DFT results

Compound	Symmetry	System	Theory	Remark	Result
α-quartz SiO2(10-10) with 7.6 × 10¹⁴ vicinal silanols cm⁻²	-	etch step (*O)3Si(OH) + H2O(g) → (*O)2Si(OH)2 + *OH (H2O breaking the Si-O back bond, with a neighbouring group of the surface as the proton's relay), 1.31 nm² supercell	rev-vdW-DF2//r2SCAN+rVV10	not checked against measurements	binding energy of the reactant to the surface (negative if bound) -0.61 eV; reaction energy from separated reactants to product 1.43 eV; reaction energy at the most favourable site found (product relative to separated reactants) -0.05 eV
amorphous In-Zn oxide (In:Zn = 5:1)	-	Zn atom (bonded to 4 O; 3.71 Å from the defect) at interstitial H (charge -1; as a hydroxyl; nearest metals In at 2.6 Å, In at 2.7 Å, In at 2.7 Å, In at 3.0 Å and In at 3.1 Å)	r2SCAN	such values missed their lab check; a learned potential made the glass; it may ionize in a larger cell; metals trap two of the electrons, and in HSE06 such forms are almost never as stable as charge +1; includes a lasting rearrangement of the glass	nuclear quadrupole coupling constant C_Q of ⁶⁷Zn -14.3 MHz; EFG tensor asymmetry 0.89
ZrSiO4	I41/amd	Al on Si's site next to a vacancy of O, charge +2, spin 1/2, about C1 symmetry, nucleus: O with 2 Zr at 2.18 to 2.24 Å and 1 O at 2.45 Å, with the most spin	DD-PBE0 on HSE06 geometries	-	¹⁷O hyperfine coupling (Axx + Ayy + Azz)/3 -41.7 MHz; ¹⁷O anisotropic hfi parameter (A∥ − a)/2 -133 MHz; quadrupolar coupling constant χ of oxygen-17 -16.1 MHz; Voronoi spin population of the atom 0.936 electrons
amorphous In-Ga-Zn oxide (In:Ga:Zn = 1:4:1)	-	Ga atom (bonded to 4 O; 3.46 Å from the defect) at interstitial H (charge +1; as a hydroxyl; nearest metals Ga at 2.5 Å, Ga at 2.5 Å, Ga at 2.8 Å, Ga at 2.8 Å and In at 3.0 Å)	HSE06 on r2SCAN geometries	such values missed their lab check; a learned potential made the glass; the sign means little, as η is near 1	⁷¹Ga quadrupole coupling constant (C_Q) 14.8 MHz
Hf0.5Zr0.5O2 (polar orthorhombic, No. 29) doped with Ba and W on 3.12% and 3.12% of the cation sites respectively	-	no applied stress, random alloy modelled by one Hf15Zr15BaWO64 SQS, single-domain, axis convention: 1 the longest axis, 3 parallel to P on the fluorite-referenced branch	LDA	not checked against measurements	elastic tensor component C11 365 GPa; elastic tensor component C22 383 GPa; elastic tensor component C33 347 GPa; elastic tensor component C23 134 GPa; elastic tensor component C13 115 GPa; elastic tensor component C12 154 GPa
Mg_Mo in free-standing monolayer 2H-MoSe2	-	-	HSE06	such values missed their lab check	(0/−1) level relative to the valence band maximum 0.84 eV; (0/−1) level's depth below the conduction band minimum 1.14 eV; charge-state transition energy E(0/-1) on the absolute vacuum scale -4.88 eV; (−1/−2) level relative to the valence band maximum 1.98 eV; (−1/−2) level's depth below the conduction band minimum -0.01 eV; charge-state transition energy E(-1/-2) on the absolute vacuum scale -3.74 eV
NH3-assisted hydrolysis of the Si–Ge bond in the SiGe cluster model Si(OH)3-GeH3 in aqueous solution	-	3 additional explicit water molecules, 1 M etchant, associative mechanism	PBE0-D3(BJ)/SMD//B3LYP-D4	this method missed its lab check; ωB97M-V's barriers for Ge and SiGe are far above those from measured etch rates	ΔG‡ at 25 °C (maximum rise in G from the reactants or any prior minimum) 61.7 kJ/mol; lg(k/s⁻¹) per bond from Eyring theory at 25 °C and c(etchant) = 1 mol/L 2.0
the aqueous cleavage of the Si-Sb bond of SiH2(OH)-SbH2 (a cluster model of antimony-doped silicon) by HF2⁻ with NH4⁺	-	3 further explicit waters, etchant at 1 mol/L, its parts already together, associative path	ωB97M-V/SMD//B3LYP-D4	this method missed its lab check; in ωB97M-V/SMD it lies below a neighboring minimum, so is no barrier from that side	free energy of the H-transfer transition state TS3 relative to the isolated reactants at 25 °C 21.0 kJ/mol